EAM (force field) run on Ag3CuAl8 in C222, (001) plane strained biaxially by -0.8% finished: volume = 17.8 Å³ per atom